Computed values

GaAg3SiO5 (No. 85)
functional: DFT (r2SCAN)
ΔEf: -1.5 eV/atom

Re8Ir8Cu7AgS32 (No. 121)
functional: hybrid DFT (HSE06)
ΔEf: -0.6 eV/atom

ScAlNb2Te6 (scandium aluminum niobium telluride) (No. 31)
functional: r²SCAN+rVV10
ΔEf: -0.8 eV/atom

manganese(II) oxide (No. 119), (112) facet
functional: r²SCAN+U
VBM depth below vacuum: 4.5 eV

ordered Sn0.5Ge0.5O2 (No. 88)
functional: r²SCAN+rVV10
volume per atom: 11 A^3/atom

Ba2NiThO6 (barium nickel thorium oxide) (No. 12)
functional: DFT (r2SCAN)
shear modulus: 42 GPa
Young's modulus: 113 GPa

TiMoPt2 intermetallic (No. 11)
functional: DFT (r2SCAN)
ΔEf: -0.6 eV/atom

BeSnBi2 intermetallic (No. 156)
functional: r²SCAN+rVV10
volume per atom: 29 A^3/atom

Ni2Rh2Zn (I4/mmm)
functional: DFT (r2SCAN)
bulk modulus: 204 GPa

GaNbWS5 (gallium niobium tungsten sulfide) (No. 186)
functional: r²SCAN+rVV10
volume per atom: 19 A^3/atom

Zr2Be2Te (zirconium beryllium telluride) (No. 187)
functional: DFT (r2SCAN)
magnetic moment per atom: 0.0 μB per atom

AlMgGeN3 (No. 4)
functional: DFT (r2SCAN)
ρ_calc: 4.08 g/cm^3
formation energy ΔEcp relative to the most competing phases: 17 meV atom⁻¹